First-principles data

r²SCAN+rVV10 gives substitutional Sn on the Sb site in ordered AlP0.5Sb0.5 in I-42d (1 in 16) a substitution energy of 1.66 eV.